compound & symmetry & case & theory & remark & result \\
\hline
RhSn2 & I4/mcm & - & r²SCAN + Boltzmann transport with electron-phonon scattering & this method missed its lab check on Hall coefficients for a constant mean free path & normal Hall coefficient at 295 K (low field along a, negative for n-type conduction) 3.99 ×10⁻¹⁰ m³/C; ordinary Hall resistivity per unit field ρH/B at 295 K for weak B along c (negative for electron-like conduction) 0.414 ×10⁻¹⁰ m³/C; direction-averaged ordinary low-field Hall coefficient RH at 295 K (negative for electrons) 2.80 ×10⁻¹⁰ m³/C; phonon-limited Hall mobility at 295 K from direction-averaged transport coefficients 15 cm²/Vs \\
YAuAl & Pnma & r2SCAN-relaxed structure, b < a < c & PBEsol + Boltzmann transport with a constant mean free path & the same calculation in r2SCAN missed its lab check; a component's sign depends on the scattering that is assumed; so anisotropic that a polycrystal's value can lie far from the mean & normal Hall coefficient at 295 K (low field along a, negative for n-type conduction) 3.69 ×10⁻¹⁰ m³/C; ordinary low-field Hall coefficient RH for B ∥ b at 295 K (negative for electrons) -0.665 ×10⁻¹⁰ m³/C; ordinary Hall resistivity per unit field ρH/B at 295 K for weak B along c (negative for electron-like conduction) 1.47 ×10⁻¹⁰ m³/C; direction-averaged ordinary low-field Hall coefficient RH at 295 K (negative for electrons) 1.50 ×10⁻¹⁰ m³/C \\
aurostibite (gold diantimonide) & - & r2SCAN-optimized geometry & r²SCAN + spin-orbit coupling + Boltzmann transport with a constant mean free path & the same calculation in r2SCAN missed its lab check & ordinary Hall coefficient R0 in the weak-field limit at 295 K (negative for electron-like carriers) -1.43 ×10⁻¹⁰ m³/C \\
TaPt2 & Cmcm & crystal structure from r²SCAN, lattice constants ordered c < b < a & HSE06 + Boltzmann transport with a constant relaxation time & the same calculation in r2SCAN missed its lab check on Hall coefficients for a constant mean free path & normal Hall coefficient at 295 K (low field along a, negative for n-type conduction) 2.52 ×10⁻¹⁰ m³/C; ordinary low-field Hall coefficient RH for B ∥ b at 295 K (negative for electrons) 1.09 ×10⁻¹⁰ m³/C; ordinary Hall resistivity per unit field ρH/B at 295 K for weak B along c (negative for electron-like conduction) 2.42 ×10⁻¹⁰ m³/C; direction-averaged ordinary low-field Hall coefficient RH at 295 K (negative for electrons) 2.01 ×10⁻¹⁰ m³/C \\
Lu2Ni3Si5 & Ibam & r2SCAN structure, axes c < a < b & LAK + Boltzmann transport with a constant relaxation time & the same calculation in r2SCAN missed its lab check on Hall coefficients for a constant mean free path & normal Hall coefficient at 295 K (low field along a, negative for n-type conduction) 10.4 ×10⁻¹⁰ m³/C; ordinary low-field Hall coefficient RH for B ∥ b at 295 K (negative for electrons) 8.86 ×10⁻¹⁰ m³/C; ordinary Hall resistivity per unit field ρH/B at 295 K for weak B along c (negative for electron-like conduction) 13.6 ×10⁻¹⁰ m³/C; direction-averaged ordinary low-field Hall coefficient RH at 295 K (negative for electrons) 11.0 ×10⁻¹⁰ m³/C \\
PbPt2O4 & P-1 & relaxed using the r2SCAN functional, a the shortest axis and c the longest & r²SCAN + spin-orbit coupling + Boltzmann transport with a constant mean free path & the same calculation in r2SCAN missed its lab check; so anisotropic that a polycrystal's value can lie far from the mean & direction-averaged ordinary low-field Hall coefficient RH at 295 K (negative for electrons) -2.34 ×10⁻¹⁰ m³/C \\
Sc5Pd4Si6 & Immm & r2SCAN structure, axes a < b < c & PBEsol + Boltzmann transport with a constant mean free path & the same calculation in r2SCAN missed its lab check; so anisotropic that a polycrystal's value can lie far from the mean & normal Hall coefficient at 295 K (low field along a, negative for n-type conduction) -8.27 ×10⁻¹⁰ m³/C; ordinary low-field Hall coefficient RH for B ∥ b at 295 K (negative for electrons) 4.54 ×10⁻¹⁰ m³/C; ordinary Hall resistivity per unit field ρH/B at 295 K for weak B along c (negative for electron-like conduction) 14.7 ×10⁻¹⁰ m³/C; direction-averaged ordinary low-field Hall coefficient RH at 295 K (negative for electrons) 3.64 ×10⁻¹⁰ m³/C \\
D022 Al3Hf & - & r2SCAN-optimized geometry & HSE06 + Boltzmann transport with a constant relaxation time & the same calculation in r2SCAN missed its lab check on Hall coefficients for a constant mean free path; a component's sign depends on the scattering that is assumed & normal Hall coefficient at 295 K (low field along a, negative for n-type conduction) -0.551 ×10⁻¹⁰ m³/C; ordinary Hall resistivity per unit field ρH/B at 295 K for weak B along c (negative for electron-like conduction) 1.07 ×10⁻¹⁰ m³/C; direction-averaged ordinary low-field Hall coefficient RH at 295 K (negative for electrons) -0.011 ×10⁻¹⁰ m³/C \\
Hf4Al3 & P6/mmm & r2SCAN-optimized geometry & r²SCAN + Boltzmann transport with a constant relaxation time & this method missed its lab check on Hall coefficients for a constant mean free path; the mean Hall coefficient's sign depends on the scattering that is assumed; so anisotropic that a polycrystal's value can lie far from the mean & normal Hall coefficient at 295 K (low field along a, negative for n-type conduction) 3.36 ×10⁻¹⁰ m³/C; ordinary Hall resistivity per unit field ρH/B at 295 K for weak B along c (negative for electron-like conduction) -6.71 ×10⁻¹⁰ m³/C; direction-averaged ordinary low-field Hall coefficient RH at 295 K (negative for electrons) 0.003 ×10⁻¹⁰ m³/C \\
Na2Au & I4/mcm & r2SCAN-optimized geometry & PBEsol + Boltzmann transport with a constant mean free path & the same calculation in r2SCAN missed its lab check; a component's sign depends on the scattering that is assumed; so anisotropic that a polycrystal's value can lie far from the mean & normal Hall coefficient at 295 K (low field along a, negative for n-type conduction) -1.99 ×10⁻¹⁰ m³/C; ordinary Hall resistivity per unit field ρH/B at 295 K for weak B along c (negative for electron-like conduction) -0.309 ×10⁻¹⁰ m³/C; direction-averaged ordinary low-field Hall coefficient RH at 295 K (negative for electrons) -1.43 ×10⁻¹⁰ m³/C \\
Y3Tl5 & Cmcm & r2SCAN-relaxed structure, b < a < c & r²SCAN + Boltzmann transport with a constant relaxation time & this method missed its lab check on Hall coefficients for a constant mean free path; a component's sign depends on the scattering that is assumed & normal Hall coefficient at 295 K (low field along a, negative for n-type conduction) -0.524 ×10⁻¹⁰ m³/C; ordinary low-field Hall coefficient RH for B ∥ b at 295 K (negative for electrons) -7.86 ×10⁻¹⁰ m³/C; ordinary Hall resistivity per unit field ρH/B at 295 K for weak B along c (negative for electron-like conduction) -7.28 ×10⁻¹⁰ m³/C; direction-averaged ordinary low-field Hall coefficient RH at 295 K (negative for electrons) -5.22 ×10⁻¹⁰ m³/C \\
MnP-type platinum monogermanide & Pnma & lattice parameters b < a < c & r²SCAN + Boltzmann transport with electron-phonon scattering & this method missed its lab check on Hall coefficients for a constant mean free path & normal Hall coefficient at 295 K (low field along a, negative for n-type conduction) 0.803 ×10⁻¹⁰ m³/C; ordinary low-field Hall coefficient RH for B ∥ b at 295 K (negative for electrons) -2.40 ×10⁻¹⁰ m³/C; ordinary Hall resistivity per unit field ρH/B at 295 K for weak B along c (negative for electron-like conduction) 3.09 ×10⁻¹⁰ m³/C; direction-averaged ordinary low-field Hall coefficient RH at 295 K (negative for electrons) 0.497 ×10⁻¹⁰ m³/C; phonon-limited Hall mobility at 295 K from direction-averaged transport coefficients 2.2 cm²/Vs \\
SrNi2P4 & Fddd & relaxed using the r2SCAN functional, a the shortest axis and c the longest & HSE06 + Boltzmann transport with a constant relaxation time & the same calculation in r2SCAN missed its lab check on Hall coefficients for a constant mean free path & normal Hall coefficient at 295 K (low field along a, negative for n-type conduction) 1.28 ×10⁻¹⁰ m³/C; ordinary low-field Hall coefficient RH for B ∥ b at 295 K (negative for electrons) -5.96 ×10⁻¹⁰ m³/C; ordinary Hall resistivity per unit field ρH/B at 295 K for weak B along c (negative for electron-like conduction) 6.00 ×10⁻¹⁰ m³/C; direction-averaged ordinary low-field Hall coefficient RH at 295 K (negative for electrons) 0.441 ×10⁻¹⁰ m³/C \\
AlB2-type CaGa2 & - & r2SCAN-optimized geometry & r²SCAN + Boltzmann transport with a constant relaxation time & this method missed its lab check on Hall coefficients for a constant mean free path; the lattice has imaginary phonons at 295 K in one or more functionals; a component's sign depends on the scattering that is assumed & normal Hall coefficient at 295 K (low field along a, negative for n-type conduction) -1.43 ×10⁻¹⁰ m³/C; ordinary Hall resistivity per unit field ρH/B at 295 K for weak B along c (negative for electron-like conduction) 13.7 ×10⁻¹⁰ m³/C; direction-averaged ordinary low-field Hall coefficient RH at 295 K (negative for electrons) 3.61 ×10⁻¹⁰ m³/C \\
D022 vanadium trialuminide & I4/mmm & - & RPBE + Boltzmann transport with electron-phonon scattering & the same calculation in r2SCAN missed its lab check on Hall coefficients for a constant mean free path; may not be converged & normal Hall coefficient at 295 K (low field along a, negative for n-type conduction) -74.3 ×10⁻¹⁰ m³/C; ordinary Hall resistivity per unit field ρH/B at 295 K for weak B along c (negative for electron-like conduction) 53.4 ×10⁻¹⁰ m³/C; direction-averaged ordinary low-field Hall coefficient RH at 295 K (negative for electrons) -31.7 ×10⁻¹⁰ m³/C; phonon-limited Hall mobility at 295 K from direction-averaged transport coefficients 87 cm²/Vs \\
α-molybdenum monoboride & - & r2SCAN-optimized geometry & HSE06 + Boltzmann transport with a constant relaxation time & the same calculation in r2SCAN missed its lab check on Hall coefficients for a constant mean free path & normal Hall coefficient at 295 K (low field along a, negative for n-type conduction) -1.14 ×10⁻¹⁰ m³/C; ordinary Hall resistivity per unit field ρH/B at 295 K for weak B along c (negative for electron-like conduction) -0.153 ×10⁻¹⁰ m³/C; direction-averaged ordinary low-field Hall coefficient RH at 295 K (negative for electrons) -0.813 ×10⁻¹⁰ m³/C \\